First-principles data

crystal & space group & case & method & result \\
\hline
Cs2PbCl2At2 & I4/mmm & neutral At-on-Cl antisite, 35-atom cell, from the pure elements & r2SCAN & E_f 1.31 eV \\
Sr3InAlSi2 & Imm2 & (100) surface, 8.5 Å film & r2SCAN & electron work function 3.23 eV \\
BaCoNiP2 & I-4m2 & (100) surface, 5.7 Å film & r2SCAN & surface energy σ 1.02 J/m² \\
hafnium aluminum boride Hf2AlB6 & - & (10-10)-oriented slab, about 9 Å thick ({11-20} on the underlying hexagonal axes), with Ti for the outermost Hf & r2SCAN & DOS within ~0.2 eV of EF 0.416 states/eV per atom \\